Computed values

According to r²SCAN, decohesion between adjacent (110) planes in rhodium silicide (space group No. 198) (B20 structure, cut between atomic planes 0.44 Å apart, with Si outermost on both sides) has a number of broken bonds per unit area of 71.0 per nm² and a P-wave modulus perpendicular to the plane of 376 GPa.
At the r²SCAN level, decohesion between adjacent (001) planes in nickel germanide (space group No. 62) (MnP-type structure, axes b < a < c, cut between atomic planes 1.00 Å apart, with Ge outermost on both sides) shows a number of broken bonds per unit area of 32.7 per nm² and a P-wave modulus perpendicular to the plane of 199 GPa.
At the r²SCAN level, decohesion between adjacent (110) planes in barium stannate (space group No. 221) (cubic perovskite structure, a cut that shares one atomic plane's atoms between the two sides, with O outermost on both sides) (remark: this cut was chosen for its relaxed work, and a flat one may break fewer bonds) shows a number of broken bonds per unit area of 33.1 per nm².
At the r²SCAN level, decohesion between adjacent (111) planes in Cu$_3$Au intermetallic (space group No. 221) (L12 structure, cut between atomic planes 2.16 Å apart, with Cu and Au outermost on both sides) shows a number of broken bonds per unit area of 49.7 per nm² and a P-wave modulus perpendicular to the plane of 263 GPa.